DFT results

Formula & Symmetry & Case & Theory & Remark & Result \\
\hline
the reaction MoH2Cp2* → MoH2(cyclo[CCHCHCHCH])(Cp)* + H* on Mo(321) precovered with 1.8 (Cp) per nm² & - & 1.67 nm² cell & RPBE//rev-vdW-DF2 & any barrier to entering the layer is left out & energy of the transition state relative to the gas-phase reactant 0.52 eV \\
Si & Fd-3m & In on Si's site at the Frank partial of vacancy type, Burgers vector 1/3⟨111⟩, line along ⟨110⟩, fault plane (111), core structure: 5/7 ring, with every atom fourfold, one defect per 15.4 Å of line & r²SCAN & - & distance from In to its nearest atom (at the core, charge +1) 2.56 Å; Löwdin charge of In (at the core, charge +1) 0.19 e; distance of its best site from the core's centre (charge +1) 2.1 Å; excess Voronoi volume of its best site in the clean core (charge +1) 5.8 % \\
non-crystalline In–Ga–Zn oxide with [In]:[Ga]:[Zn] = 2:3:1 & - & In atom (bonded to 5 O at 2.07 to 2.33 Å), defect-free, quenched sample 7 & HSE06 on r²SCAN geometries & such values missed their lab check, which had only other elements; a learned potential made the glass; the sign means little, as η is near 1 & quadrupole coupling C_Q of ¹¹⁵In 214 MHz \\
rutile TiO2 with 1 Be for Ti and 1 W for Ti in 16 formula units & - & lowest arrangement found, stress-free, space group P1, the ideal rutile cell's axes a ≤ b, single domain at 0 K and fixed strain & r²SCAN+rVV10 with PBEsol's Born charges and ε∞ & this method missed its lab check; the rutile cell is partly reconstructed; the rutile cell can't hold a distortion that may lower it; the cell is polar, so this may be a frozen ferroelectric's response; undoped rutile TiO2 comes out much too soft & lowest principal static permittivity 92.7; middle principal static permittivity 116; highest principal static permittivity 156 \\
V_O near the HfO$_2$/Si(001) interface & - & 2.7 Å into the amorphous HfO2 from interface 1, the upper (001) face of Si against HfO2, total charge 0, reaction: the O vacancy + H2 → 2 H on its cations & r²SCAN & one path at one site in one model; the start was held apart, and is no minimum; the H2 is bound to the site; a doubtful saddle; no saddle lies above both ends; not checked against measurements & forward barrier 0.00 eV \\
Re-doped In$_2$O$_3$ (Ia-3, 9.5×10²⁰ cm⁻³, 3.12% of In sites substituted) & - & periodic array of neutral dopants, site beside 6 O, at the undoped r2SCAN lattice, site symmetry -3, no spin-orbit coupling & LAK on r²SCAN geometries & not checked against measurements & mean energy of the minority-spin Re d level in the conduction band (above the valence band edge) 4.41 eV; bottom of the minority-spin Re d level in the conduction band (above the valence band edge) 4.13 eV; top of the minority-spin Re d level in the conduction band (above the valence band edge) 4.59 eV; filling of the minority-spin Re d level in the conduction band 0.0 %; share on Re of the minority-spin Re d level in the conduction band 62 % \\
tetragonal germania & - & Mn$_\text{Ge}$, charge -1, spin 2, about D2h symmetry, nucleus: Ge with 6 O at 1.81 to 1.92 Å, 3.45 Å from the atom with the most spin, mean of 4 alike & r²SCAN on HSE06 geometries & - & quadrupole coupling eQVzz/h of ⁷³Ge 32.3 MHz; net spin on the atom (in its Voronoi cell) 0.005 electrons \\
vacant As site close to the coherent, pseudomorphic Al$_{0.25}$Ga$_{0.75}$As/GaAs(001) interface & - & 3.5 Å into the GaAs from interface 1, at a site bonded to 4 Ga & r²SCAN & one site in one model; one charge is only metastable; the same calculation in HSE06 missed its lab check & transition level above valence band of GaAs (+3/+2) -0.16 eV; transition level above valence band of GaAs (+3/+1) -0.28 eV; transition level above valence band of GaAs (+2/+1) -0.40 eV \\